Calculated properties

Ta3Mo4 in R-3m, (10-11) slab, 11.4 Å film by hybrid DFT (HSE06) -> density of electronic states g(E) within roughly 0.2 eV on either side of the Fermi level 0.522 states/eV per atom
RhCo4 in P-6m2 by DFT (r2SCAN) -> density of electronic states g(E) within roughly 0.4 eV on either side of the Fermi level 0.839 states/eV per atom, spin polarization around the Fermi energy -58.47 %, largest atomic spin magnetic moment 2.096 Bohr magnetons
Ba2TiFeO6 in Fm-3m, neutral iron monovacancy (V_Fe), 40-atom cell, from the pure elements by hybrid DFT (HSE06) (remark: doubtful: it includes the strain energy of another functional's geometry) -> defect formation enthalpy ΔH_f 9.56 eV
In2Ga3Al2Sb7 in Imm2, neutral Ga vacancy (site 3 of 3), 28-atom cell, from the pure elements by hybrid DFT (HSE06) (remark: doubtful: it includes the strain energy of another functional's geometry) -> defect formation enthalpy ΔH_f 3.13 eV
W2SSeTe2 in P3m1, bismuth dopant on a selenium site (Bi_Se), 1 in 4 by SOGGA11 (remark: doubtful: it includes the strain energy of another functional's geometry) -> energy of substitution 2.06 eV
La2BiO2 in I4/mmm, sulfur dopant on an oxygen site (S_O), 1 in 10 by r2SCAN+D3(BJ) -> energy of substitution 4.09 eV
SnNi2Se3 in P-3m1 by DFT (r2SCAN) -> E_f -0.33 eV atom⁻¹
Ta3Mo in Fm-3m, (110) slab, 4.6 Å film by PET-OMAD-S (machine-learned potential) -> surface energy 2.64 J m⁻²